Calculated properties

- Ra2LuTaO6 in R-3m: PBE0 volume 15.3 Å³/atom